Compound, Symmetry, Case, Method, Remark, Result
PdZr2H2, #139, after r2SCAN structural relaxation, r2SCAN + Boltzmann transport with a constant mean free path, "this method missed its lab check; the bands' parts of the mean Hall coefficient nearly cancel, so unequal scattering could change even its sign", "295 K Hall concentration (unsigned, from the mean Hall coefficient) 7.72 ×10²² cm⁻³; μH/λ at 295 K (mean free path λ in nm) 0.873 cm²/(V s)"
α-aluminum oxide, -, iron interstitial defect (Fe_i), DD-RSH-CAM, a lower state may be missing; this method missed its lab check on levels, emission linewidth at 300 K for electron capture by the +3 charge state 0.86 eV